First-principles data

At the LDA level, a neutral iodine vacancy defect (next to 1 Zr) in CuZrI6 in C2 (32-atom cell, from the pure elements) (remark: doubtful: it includes the strain energy of another functional's geometry) shows a formation energy E_f of 1.10 eV.
At the MACE-MPA-0+D3(BJ) (machine-learned potential) level, TiSiC2 in P3m1 shows a c44 of 71.28 GPa, a ν (Hill average) of 0.330, a polycrystalline P-wave velocity of 8.666 km s⁻¹, a transverse wave speed cT in a polycrystalline solid of 4.362 km s⁻¹ and a Debye temperature derived from elastic moduli of 648.1 K.
At the PBEsol level, titanium-site tantalum in inverse spinel Co2TiO4 in Imma (1 in 4) (remark: not the ground state) shows a substitution energy E_sub of 0.89 eV.
According to PBEsol, antimony-site arsenic in KSbO3 in Fd-3m (1 in 8) has a calculated largest gap near EF of 1.056 eV and a calculated HOMO-LUMO energy gap ΔEHL of 1.056 eV.
At the r2SCAN level, iridium-site silver (8-fold site) in Ti2FeIr2PdAl2 in P-4m2 (1 in 8) shows a substitution energy E_sub of 2.71 eV.
According to HSEsol, neutral antisite tin on the scandium sublattice (site 1 of 2) in Sc4SnBiN2 in P-6m2 (32-atom cell) has a density of states N(E) averaged over approximately EF ± 0.4 eV of 0.359 states/eV per atom.
At the DD-r²SCANH level, bismuth-site tin (12-fold site) in Ba5Bi2O2 in P4/mmm (1 in 8) shows a total magnetization of the cell of 1 μB and a largest atomic spin magnetic moment of 0.430 μB.
At the HSE06 level, LuOF in R-3m shows an effective mass of electrons of 0.41 m_e.
According to vdW-DF-C09, a neutral silver vacancy defect (site 1 of 3) in MgAg3 in C2/m (32-atom cell) has a density of states N(E) averaged over approximately EF ± 0.4 eV of 0.264 states/eV per atom.
At the MACE-MPA-0 (machine-learned potential) level, Y2Mo2Ge2C in C2/m shows a bulk elastic modulus of 106 GPa.
At the PBEsol+DMFT level, the (0 1 0) facet of FePd5 in Cmmm (17.2 Å film) shows a calculated Eg of 0.00 eV.
At the HSE06 level, K substituting for Ti in B11 TiAg in P4/nmm (1 in 16) shows a density of states N(E) averaged over approximately EF ± 0.4 eV of 0.371 states/eV per atom.